Computed values

KGaSiS4 in I-4, tetragonal
functional: PBEsol+SOC
calculated min. direct gap: 3.226 eV

InGa3AlN5 in R3m, rhombohedral
functional: HISS+SOC
calculated min. direct gap: 2.673 eV

RbCdP in P63/mmc, hexagonal
functional: HSE06
calculated min. direct gap: 0.929 eV

BaMg3SnN4 in Cm, monoclinic
functional: HSE06
calculated min. direct gap: 2.357 eV

Mg3CdS3Se in Cm, monoclinic
functional: vdW-DF3-opt1
calculated min. direct gap: 2.315 eV

indium tantalate (InTaO4) in Cmmm, orthorhombic, +1% uniaxial strain along [100]
functional: HLE17
calculated min. direct gap: 2.601 eV

orthorhombic BeSiN2 in Pna21, -0.8% biaxial strain in the (001) plane
functional: HSE06
calculated min. direct gap: 6.656 eV

Sr3PbO4 in Pm-3m, cubic, on the lattice of Sr3CaO4
functional: sX-LDA
calculated min. direct gap: 1.804 eV

CaGa2SiN4 in I-42m, tetragonal, at 6 GPa
functional: r2SCAN+D3(BJ)
calculated min. direct gap: 2.765 eV

In4Ga3AlAs8 in P-4m2, tetragonal
functional: AK13
calculated min. direct gap: 0.982 eV

Ag4Cl3Br in I-42m, tetragonal, +0.75% uniaxial strain along [001]
functional: HISS
calculated min. direct gap: 3.229 eV

TiSi3C4 in P3m1, trigonal, +1.6% uniaxial strain along [0001]
functional: AM05
calculated min. direct gap: 1.264 eV

CsKPdCl4 in Pmmm, orthorhombic, +3% biaxial strain in the (001) plane
functional: LDA
calculated min. direct gap: 1.543 eV

LiBiOSe in P4/nmm, tetragonal, -0.75% biaxial strain in the (001) plane
functional: AM05+SOC
calculated min. direct gap: 1.196 eV

KNaOsO4 in I-4
functional: HSE06
calculated min. direct gap: 2.724 eV

Sr2HfS4 in I4/mmm, tetragonal, on the lattice of Ba2HfS4
functional: PBE0
calculated min. direct gap: 2.566 eV

CsNbOBrCl3 in P1, triclinic
functional: r2SCAN-L
calculated min. direct gap: 2.345 eV

scandium(III) selenide (Sc2Se3) in C2/c, monoclinic
functional: GW (G₀W₀@PBEsol)
calculated min. direct gap: 1.903 eV
measured: Sc2Se3 (Fddd): band gap = 2.13 eV

BTe in Fmm2, orthorhombic
functional: r2SCANh
calculated min. direct gap: 3.262 eV

CsLaS2 in P63/mmc, hexagonal
functional: PBEsol+SOC
calculated min. direct gap: 2.490 eV

NaRa2O6Cl in Fm-3m
functional: r2SCAN
calculated min. direct gap: 1.300 eV

wurtzite beryllium oxide
functional: HISS+SOC
calculated min. direct gap: 10.99 eV
measured: band gap = 10.4 eV

ReAlSn in I4mm
functional: HSE06
calculated min. direct gap: 1.552 eV

LiAuF4 in I4/mcm
functional: r2SCAN
calculated min. direct gap: 2.369 eV